Simulation summary

amorphous In-Ga-Zn oxide (In:Ga:Zn = 2:1:2), hydroxyl's O at an O vacancy holding two H (charge +2)
functional: LAK ΔSCF on r2SCAN geometries
remark: a learned potential made the glass; without the cell's charged background, about 0.2 eV higher per unit of positive charge; some sites aren't minima in HSE06; some sites include a lasting rearrangement of the glass
O 1s BE shift vs. the defect-free film's O mean (average of 7 sites): 1.62 eV
E_b(O 1s, lowest of 7 sites) − E_b(O 1s, defect-free film mean): 1.15 eV
shift in O 1s core-electron binding energy (ΔCEBE) from the O average of the film without defects, maximum of 7 sites: 2.04 eV

nitrided SiO₂ film on the Si(001) substrate, O atom (bonded to 2 Si at 1.62 Å with an angle of 131°; 3.5 Å from the defect's centre; 2.0 Å into the amorphous SiO2 from the interface) at a Si dangling bond (backed by three Si) with added Cl (charge 0; 0.4 Å into the Si from the interface) in a stack
functional: r2SCAN ΔSCF on HSE06 geometries
remark: atoms' shifts narrowly missed their lab check; one small model of the interface
defect-induced shift in the O 1s binding energy of the same atom: -0.13 eV

amorphous In-Ga-Zn-O (In:Ga:Zn = 3:2:1), O atom (of those within 4 Å) whose 1s level changes most at an O vacancy holding one H (charge +1)
functional: LAK ΔSCF on r2SCAN geometries
remark: not checked against measurements; a learned potential made the glass; without the cell's charged background, about 0.2 eV higher per unit of positive charge; some sites include a lasting rearrangement of the glass
mean O 1s binding-energy shift of the 3 sites coordinated by 1 In and 2 Ga, referenced to the mean for O in the defect-free film: -0.27 eV
site-averaged O 1s CLS in 1 In + 2 Ga + 1 Zn coordination (3 sites, site BE minus mean O BE in the defect-free film): 0.94 eV

amorphous HfO2 on amorphous InGaZn4O7, O atom (bonded to 3 Zn at 1.98 to 2.08 Å and 1 In at 2.15 Å; 2.9 Å from the defect's centre; 5.7 Å into the amorphous InGaZn4O7 from the interface) at an O vacancy (charge 0; 5.5 Å into the amorphous InGaZn4O7 from the interface) in a stack
functional: PBEsol ΔSCF on HSE06 geometries
remark: atoms' shifts narrowly missed their lab check; one small model of the interface
oxygen 1s binding energy minus its average over the interior of the amorphous InGaZn₄O₇ lacking the defect: -0.22 eV
O 1s ΔBE (initial-state part, ref. mean BE inside a-InGaZn₄O₇ without the defect): 0.01 eV
core-hole relaxation contribution to the O 1s chemical shift vs. the defect-free a-InGaZn₄O₇ interior average: -0.23 eV